| Formula | Case | Method | Remark | Reaction energy ΔE of the surface conversion [eV] |
|---|---|---|---|---|
| bare rutile TiO2(110) | reaction Ti* + 2 AlCl3(g) → [2 Al in Ti's place, with 2 Cl adsorbed]* + TiCl4(g) at a top Ti atom (originally bonded to 5 O), 1.15 nm² cell | rev-vdW-DF2//r²SCAN+rVV10 | not checked against measurements; sensitive to the slab's thickness; the new atom lies far from the old one's site | -3.22 |